polar orthorhombic Hf₀.₅Zr₀.₅O₂ (space group 29) with cation-site Ga at 6.25% and compensating O vacancies on 1.56% of the O sublattice, clamped to the polar phase's (111) plane at +1% biaxial strain, in its own lowest orientation, one quasi-random Hf15Zr15Ga2O63 cell | r2SCAN+rVV10 | effective coordination number of Ga 5.0 | mean bond length of Ga 1.973 Å | effective coordination number of Hf 6.6 | mean bond length of Hf 2.132 Å | effective coordination number of Zr 6.5 | mean bond length of Zr 2.140 Å
gaseous [AlMe2Cl]2, name: chlorodimethylaluminium dimer | binary-encounter-Bethe (BEB) theory on Hartree-Fock orbitals with an ωB97M-V threshold (remark: not checked against measurements) | total electron-impact ionization cross section at 70 eV 22.9 Å² | total electron-impact ionization cross section at 100 eV 22.0 Å² | total electron-impact ionization cross section at 200 eV 17.0 Å² | total electron-impact ionization cross section at 500 eV 9.75 Å² | total electron-impact ionization cross section at 1000 eV 5.85 Å²
fluorinated α-Al₂O₃(0001) with 15.3 F/nm², reaction Al* + 3 F* + THF(g) → Al vacancy + AlF3(THF)(g) at a top Al atom (originally bonded to 3 O and 3 F), 1.37 nm² cell | RPBE//r2SCAN+rVV10 (remark: not checked against measurements) | overall reaction energy per atom removed 1.20 eV
Ta(NH₂)(HF)* → Ta(NH₂)* + HF* on the N-terminated ε-TaN(10-11) surface | harmonic transition-state theory on r2SCAN+rVV10//rev-vdW-DF2 (remark: the same calculation in rev-vdW-DF2 missed its lab check on barriers; freeing the products takes more than this barrier; a reactant or product has no intact minimum) | log10 of the forward rate constant in s⁻¹ (200 °C) 9.7 | log10 of the forward rate constant in s⁻¹ (300 °C) 10.3 | log10 of the forward rate constant in s⁻¹ (400 °C) 10.7
F-covered Re(0001) (3.8 F atoms per nm² on the terrace), etch step *ReF5 + *F → ReF6(g) (the Re is an adatom, and takes F from the terrace), 1.05 nm² cell | r2SCAN+rVV10 (remark: not checked against measurements; a higher saddle may lie on the way; the product is barely a minimum) | reverse barrier (from the adsorbed products) 0.02 eV
amorphous In-Ga-Zn oxide (In:Ga:Zn = 2:2:1), In atom (bonded to 5 O; 2.42 Å from the defect) at interstitial H (charge +1; as a hydroxyl; nearest metals Zn at 2.4 Å, In at 2.4 Å, Zn at 2.6 Å, Ga at 2.7 Å and Zn at 2.9 Å) | DFT-r2SCAN (remark: such values missed their lab check, which had only other elements; a learned potential made the glass) | quadrupole coupling C_Q of ¹¹⁵In -297 MHz | field-gradient asymmetry η 0.21
otherwise clean GaN(11-20), reaction H2O(g) + H* → OH* + H2(g) (exchange with a surface group; the molecule's H atom bonds to the surface group's H atom, and the rest of the molecule stays on the surface) at a surface Ga atom, 1.14 nm² cell | r2SCAN+rVV10 | zero-point correction to the activation barrier (from the adsorbed state) -0.12 eV | zero-point correction to the transition-state energy (relative to the separated reactants) -0.01 eV | zero-point correction to the adsorption energy before reaction 0.11 eV | zero-point correction to the reaction energy (from the separated reactants to the separated products) -0.11 eV
an isolated pair of neutral Be and Ne atoms, lowest electronic state found, relative to the separate atoms | scalar-relativistic CCSD(T) (remark: not checked against measurements) | interaction energy (0.6 Å apart) 82.47 eV | interaction energy (0.7 Å apart) 46.58 eV | interaction energy (0.8 Å apart) 26.63 eV | interaction energy (0.9 Å apart) 15.55 eV | interaction energy (1 Å apart) 9.372 eV | interaction energy (1.1 Å apart) 5.907 eV
clean (-111)-oriented monoclinic HfO₂ surface, surface Hf atom (bonded to 7 O; 1.4 Å below the surface's top heavy atom; one of 3 alike) | r2SCAN+rVV10 | shortest bond length Hf-O 1.97 Å | longest bond length Hf-O 2.34 Å
gas-phase reaction HN(CH3)2 + Si(CH3)(OSiH3)3 → CH4 + Si(OSiH3)3(N(CH3)2), second reactant: a molecular model of a methyl; surface modeled: a low-k organosilicate | r2SCAN-D4//ωB97X-D3(BJ) (remark: not checked against measurements) | reaction enthalpy at 298 K -67.5 kJ/mol
orthorhombic NiSi (No. 62), Fe substitutional on Ni | optB86b-vdW on r2SCAN geometries (remark: not checked against measurements) | solution energy (against bulk Fe and bulk Ni) 0.02 eV
amorphous InGaZnO4, O vacancy (charge +1; the missing O was bonded to 1 In, 1 Ga and 2 Zn; nearest metals Ga at 1.9 Å, Zn at 2.3 Å, In at 2.4 Å, Zn at 2.4 Å and In at 3.6 Å) | LAK on r2SCAN geometries (remark: not checked against measurements; a learned potential made the glass; it may ionize in a larger cell; this form is never the stable one in HSE06) | standard deviation of the whole ESR pattern from In, Ga and H hyperfine splittings 102.1 mT | standard deviation of the whole ESR pattern from In, Ga and H hyperfine splittings (without the nucleus that adds most) 16.6 mT | participation ratio of the spin (as a share of a cell of about 170 atoms) 0.032
amorphous 3:1:2 indium-gallium-zinc oxide, 12 Ga atoms, defect-free, quenched sample 1 | HSE06 on r2SCAN geometries (remark: such values missed their lab check; a learned potential made the glass) | mean size of the quadrupole coupling C_Q of ⁷¹Ga (over all) 15.8 MHz | mean size of the quadrupole coupling C_Q of ⁷¹Ga (over the 9 bonded to 4 O) 15.2 MHz | mean size of the quadrupole coupling C_Q of ⁷¹Ga (over the 3 bonded to 5 O) 17.6 MHz
gaseous MgCp(SH), name: (cyclopentadienyl)(sulfanyl)magnesium | binary-encounter-Bethe (BEB) theory on Hartree-Fock orbitals with an ωB97M-V threshold (remark: not checked against measurements) | peak total electron-impact ionization cross section 17.3 Å² | electron energy at the peak of the ionization cross section 66 eV
an isolated pair of neutral K and Ca atoms, lowest electronic state found, positive if the Ca end is positive | scalar-relativistic r2SCAN | dipole moment (0.5 Å apart) 1.16 D | dipole moment (0.6 Å apart) 0.23 D | dipole moment (0.7 Å apart) 0.19 D | dipole moment (0.8 Å apart) 0.33 D | dipole moment (0.9 Å apart) 0.35 D | dipole moment (1 Å apart) 0.32 D
interstitial H atom near the interface of a Si₃N₄ layer on Si(001), 0.3 Å into the Si from interface 2, bonded to 1 N at charge +1, bonded to 1 N at charge -1 | DFT-HSE06 (remark: one site in one model; one charge is only metastable; the H stays a proton, with its electrons on the stack's own atoms; this method missed its lab check) | transition level above valence band of Si (0/-1) 1.19 eV | transition level below conduction band of Si (0/-1) -0.07 eV | transition level above valence band of amorphous Si3N4 (0/-1) 2.63 eV | transition level below conduction band of amorphous Si3N4 (0/-1) 1.82 eV